Within HSE, MgCuP [P4/nmm] is found to have a computed smallest direct gap of 1.292 eV. LaFeGe3 [I4mm, tetragonal] (-2.25% biaxial strain in (001), no Poisson relaxation) was studied in SevenNet-0 (machine-learned potential), where its energy relative to the unstrained cell equals 12.07 meV/atom and its mean in-plane stress, positive in tension equals -4.670 GPa. ScPdNiIn [F-43m] was studied in MACE-MPA-0 (machine-learned potential), where its bulk modulus equals 107 GPa. Within DD-RSH-CAM, YGaI4 [C2/m, monoclinic] is found to have a computed smallest direct gap of 2.398 eV. Within DSH, Li2SnO3 (lithium stannate) [Cmc21, orthorhombic] is found to have a computed band gap of 5.35 eV. Cd4Zn2Se5Te [P3m1, trigonal] (P = 0.5 GPa) was studied in r²SCAN, where its lowest optical phonon at the zone centre (negative if imaginary) equals 21.33 cm⁻¹. Cu2HgBr3I [P1, triclinic] was studied in GGA-PBEsol, where its energy of formation equals -0.44 eV/atom. Within PET-OMAD-S (machine-learned potential), In5P2As2Sb [Cm] (+0.8% uniaxial strain along [100]) is found to have a lowest optical phonon at the zone centre (negative if imaginary) of 40.06 cm⁻¹. Within RS-DDH, AlNbO4 (aluminum niobate) [Cmmm, orthorhombic] is found to have a computed band gap of 3.37 eV. PbZnSSe [P63mc, hexagonal] (P = 1 GPa) was studied in rVV10, where its volume equals 25.8 Å³/atom. Within GGA-PBEsol, Ba2PbO4 (barium orthoplumbate) [Pbam, orthorhombic] (remark: without LO-TO splitting) is found to have a top optical phonon of 495 cm-1. Y4MoAl3 [I4/mmm, tetragonal] was studied in GGA-PBEsol, where its density of states within about 0.2 eV of the Fermi level equals 0.740 states/eV per atom, its shear modulus (Hill average) equals 39.77 GPa, its Young's modulus (Hill average) equals 101.6 GPa, its elastic constant C11 equals 146.2 GPa, its elastic constant C12 equals 20.07 GPa and its elastic constant C13 equals 61.25 GPa. BaMoSe4 [I41/a] was studied in r²SCAN, where its density equals 4.679 g/cm³, its mean distance to the nearest neighbour equals 2.490 Å, its lattice constant a equals 6.741 Å, its lattice constant c equals 17.16 Å and its mean distance from the Ba site to its 8 nearest neighbours equals 3.410 Å. Within GLLB-SC, tetragonal rutile tin dioxide (P = 5 GPa) is found to have a hole mass (harmonic mean over directions) of 1.872 m_e. Within DFT-LDA, PtRuAl2 [Fm-3m, cubic] is found to have a volume of 13.2 Å³/atom. Zn2GeO4 (zinc germanate) [I-42m, tetragonal] was studied in MACE-MPA-0 (machine-learned potential), where its energy of formation equals -1.68 eV/atom. Within HSE, La3Tl2Ga [P-3m1, trigonal] is found to have an energy of formation of -0.56 eV/atom. In2Ga6Se7S [P3m1, trigonal] (+1% biaxial strain in (0001), no Poisson relaxation) was studied in optB86b-vdW, where its computed smallest direct gap equals 0.516 eV. WMo2 [Cmme] (on the lattice of NbMo2) was studied in HSE, where its density of states within about 0.2 eV of the Fermi level equals 0.400 states/eV per atom. Within r²SCAN, Ba2SrSc [F-43m] is found to have a density of states within about 0.2 eV of the Fermi level of 1.474 states/eV per atom, a mean Fermi velocity of 2.133 10⁵ m/s, a Drude plasma energy (mean over directions) of 2.480 eV and a resistivity times mean free path, ρλ (mean over directions) of 22.86 10⁻¹⁶ Ω m². CsTaO3 [Pm-3m] was studied in GGA-PBEsol, where its volume equals 13.8 Å³/atom. Within GGA-PBEsol, AgTaWMo [Cmm2, orthorhombic] is found to have a Poisson's ratio (Hill average) of 0.388, a longitudinal speed of sound in a polycrystal of 4.490 km/s, a transverse speed of sound in a polycrystal of 1.919 km/s and an elastic Debye temperature of 255.0 K. Within PET-OMat-S (machine-learned potential), GdGa3O6 [R3] is found to have a lowest optical phonon at the zone centre (negative if imaginary) of 131.2 cm⁻¹. LaNiAl3 [I-4m2] was studied in AM05, where its density of states within about 0.2 eV of the Fermi level equals 0.587 states/eV per atom. Within MACE-MPA-0 (machine-learned potential), KRb3Pd2H4 [Amm2, orthorhombic] (-1.6% strain applied along the [010] axis) is found to have a lowest optical phonon at the zone centre (negative if imaginary) of 42.55 cm⁻¹. Ba2TaO4 [I4/mmm] was studied in GGA-PBEsol, where its energy of formation equals -2.90 eV/atom. Li2IrSb [F-43m, cubic] was studied in r2SCAN-L, where its energy of formation equals -0.47 eV/atom. Within WC, NbSe (niobium monoselenide) [P-6m2, hexagonal] is found to have a density of states within about 0.4 eV of the Fermi level of 0.704 states/eV per atom. Mg2Hg3Se3Te2 [R3m, rhombohedral] ((0001) plane strained biaxially by -1.5%) was studied in B3PW91, where its computed band gap equals 0.34 eV. ScRuCo2C [P4/mmm] (+1% biaxial strain in the (001) plane) was studied in PBEsol+SOC, where its net moment equals 0.19 μB/atom. Ta5Fe [P4/mmm] (-2.4% biaxial strain in the (100) plane) was studied in HSEsol, where its computed band gap equals 0.00 eV. Within MS0, Ba3OSe2 [P-3m1, trigonal] (using the Ba3OS2 cell parameters) is found to have a computed smallest direct gap of 2.424 eV.